{"formula": "Ge1 Si7", "sg": "Pm, No. 6", "case": "+2.4% strain along the [001] axis, no transverse cell relaxation", "xc": "PET-MAD-S 1.6 (machine-learned potential)", "lowest optical-branch frequency at the BZ center (negative for an imaginary mode) [1/cm]": 98.66}
{"formula": "MoSi2-type Hf2Cu", "sg": "I4/mmm, No. 139", "case": "ε_[001] = -1.2%, uniaxial", "xc": "DFT (PBEsol)", "lowest optical-branch frequency at the BZ center (negative for an imaginary mode) [1/cm]": 127.0}
{"formula": "Y2TaNbO8", "sg": "C2", "xc": "MACE-MPA-0 (machine-learned potential)", "mean atomic volume [Å3/atom]": 12.8}
{"formula": "Ag1 O2 P1", "sg": "P4mm, No. 99", "case": "at 1.5 gigapascals", "xc": "DFT (PBEsol)", "remark": "without LO-TO splitting", "highest phonon wavenumber at q = 0 (without LO–TO splitting) [1/cm]": 594}